DFT results

PBE gives SnSi5 [P3m1] (-0.5% (0001) biaxial strain) an energy relative to the unstrained cell of 0.619 meV/atom and a mean in-plane stress, positive in tension of -0.880 GPa.
PBEsol gives AgCu7O4 [P2/m] (+0.75% (010) biaxial strain) an energy relative to the unstrained cell of 0.305 meV/atom and a mean in-plane stress, positive in tension of 0.530 GPa.